Computed values

According to rev-vdW-DF2, Rh(C2H4)2(acac) adsorbed on Rh(111) precovered with 5.1 C2H5 per nm² (1.57 nm² cell, acac: acetylacetonate) has a Rh-C bond length within the adsorbate of 2.12 Å, a longest C-C bond length within the adsorbate of 1.51 Å, a Rh-O bond length within the adsorbate of 2.05 Å and a C-O bond length within the adsorbate of 1.28 Å.